Computed values

Calculations on the C54 TiSi2 (011) twin boundary with interstitial oxygen (0.88 nm⁻² solute, setting a < b < c) with DFT-PBEsol (remark: not checked against measurements) yield a segregation energy at the most favorable site relative to the corresponding bulk TiSi2 site, negative if segregating of -0.72 eV.